At the r2SCAN level, the neutral Cu interstitial in trigonal AgAuF$_6$ (space group P312, no. 149) (24-atom supercell) shows a cell spin magnetic moment of 1 μB and a largest on-site spin moment of 0.660 μB. According to HSE06+D3(BJ), a nanosheet of monoclinic ordered Hf$_{0.6}$Zr$_{0.4}$SSe (space group Cm, no. 8) (2-layer stack) has an electron affinity of 4.98 eV. At the PBEsol level, tetragonal Sc$_8$Si (space group I4/mmm, no. 139) shows an enthalpy of formation of -0.13 eV atom⁻¹. At the MACE-MPA-0+D3(BJ) (machine-learned potential) level, rhombohedral ordered Mg$_{0.2}$Hg$_{0.6}$Zn$_{0.2}$Te(11$\bar{2}$0) (space group R3m, no. 160) (thickness t = 9.1 Å) shows a surface formation energy of 0.30 J m-2.